First-principles data

Calculations on rhombohedral KH3F4 in R-3c with PBE yield an a-axis lattice constant of 7.434 Å and a cell parameter along the c axis of 12.90 Å. In the lab, it shows a = 7.458, c = 11.818 Å (173 K).
With PBEsol, we obtain for Br at the S position in orthorhombic K2MnS2 in Ibam (25% Br doping) an a-axis lattice constant of 7.138 Å, a unit cell dimension b of 12.60 Å, a cell parameter along the c axis of 6.037 Å, a doped-site bond distance d_avg, averaged over the 2 nearest neighbours of 2.895 Å and a per-atom volume change ΔV/V_0 of 3.097 %.
Calculations on V substituting for Zr (site 3 of 3) in ZrSiC2 in P3m1 (11.1% V) with PBEsol yield an a-axis lattice constant of 3.282 Å, a cell parameter along the c axis of 16.54 Å, a doped-site bond distance d_avg, averaged over the 4 nearest neighbours of 1.931 Å and a per-atom volume change ΔV/V_0 of -2.153 %.
Calculations on Sb at the Ge position (site 1 of 5) in monoclinic ordered Sn0.5Ge0.5 in Cm (1/15 substitution) with PBEsol yield an a-axis lattice constant of 7.574 Å, a unit cell dimension b of 4.364 Å, a cell parameter along the c axis of 17.97 Å, a doped-site bond distance d_avg, averaged over the 4 nearest neighbours of 2.743 Å and a per-atom volume change ΔV/V_0 of 2.062 %.
With PBEsol, we obtain for C at the B position in CrB-type niobium monoboride (1/14 substitution) an a-axis lattice constant of 3.276 Å, a unit cell dimension b of 8.665 Å, a cell parameter along the c axis of 3.142 Å, a doped-site bond distance d_avg, averaged over the 2 nearest neighbours of 1.859 Å and a per-atom volume change ΔV/V_0 of -0.661 %.
Calculations on γ-germanium nitride in Fd-3m with PBE yield an a-axis lattice constant of 8.314 Å, a D_calc of 6.332 g/cm^3, an average distance from each atom to its closest neighbor of 1.945 Å and a mean bond length at the Ge site for 4-fold coordination of 1.981 Å. Measurements on Ge3N4 (Fd-3m) find a = 8.213 Å (γ, spinel) and a density of 6.57 g/cm³ (γ, spinel).
With PBE+D3(BJ), we obtain for monoclinic SnSSe in Cm an a-axis lattice constant of 13.57 Å, a unit cell dimension b of 3.751 Å, a cell parameter along the c axis of 8.740 Å, a D_calc of 5.293 g/cm^3, an average distance from each atom to its closest neighbor of 2.622 Å and a β (conventional cell) of 103.6 deg.
With PBEsol, we obtain for CoNi3Si8 in Pmmm an a-axis lattice constant of 3.787 Å, a unit cell dimension b of 5.355 Å and a cell parameter along the c axis of 7.570 Å.
Calculations on Ge substituting for Ga in GaInAsSb in Pmm2 (12.5% Ge) with PBE yield an a-axis lattice constant of 4.366 Å, a unit cell dimension b of 4.413 Å, a cell parameter along the c axis of 6.248 Å, a doped-site bond distance d_avg, averaged over the 4 nearest neighbours of 2.642 Å and a per-atom volume change ΔV/V_0 of 0.772 %.
With PBEsol, we obtain for Sr at the Ca position in hexagonal CaPd5 in P6/mmm (1/6 substitution) an a-axis lattice constant of 5.270 Å, a cell parameter along the c axis of 4.388 Å, a doped-site bond distance d_avg, averaged over the 18 nearest neighbours of 3.319 Å and a per-atom volume change ΔV/V_0 of 0.556 %.
With rev-vdW-DF2, we obtain for Zn at the Ga position in trigonal Ge2SbGaTe5 in P3m1 (1/4 substitution) an a-axis lattice constant of 4.190 Å, a cell parameter along the c axis of 16.74 Å, a doped-site bond distance d_avg, averaged over the 6 nearest neighbours of 2.963 Å and a per-atom volume change ΔV/V_0 of -0.010 %.
With PBE, we obtain for rhombohedral CdHgSSe in R3m an a-axis lattice constant of 4.312 Å, a cell parameter along the c axis of 21.14 Å, a D_calc of 6.204 g/cm^3, an average distance from each atom to its closest neighbor of 2.618 Å and a minimum atomic pair distance r_min of 2.594 Å.